{"compound": "YAlHfN2 (yttrium aluminum hafnium nitride)", "space_group": "C2/m", "method": "optB86b-vdW", "remark": "doubtful: it includes the strain energy of another functional's geometry", "ΔHf [eV atom⁻¹]": -1.39}
{"compound": "ordered LiTe0.5S0.5", "space_group": "Cm", "method": "HSE06", "computed band gap [eV]": 1.39}
{"compound": "YGaSe3 (yttrium gallium selenide)", "space_group": "P3m1", "system": "using the YInSe3 cell parameters", "method": "HSE06+D3(BJ)", "computed band gap [eV]": 0.78}
{"compound": "ordered Pd2Ge0.5Si0.5", "space_group": "P4/mmm", "method": "MACE-MPA-0 (machine-learned potential)", "elastic constant C44 [GPa]": 41.38, "νH": 0.371, "longitudinal wave velocity of the polycrystalline aggregate [km s⁻¹]": 4.474, "transverse sound velocity vt of the polycrystalline aggregate [km s⁻¹]": 2.029, "ΘD (elastic) [K]": 268.6}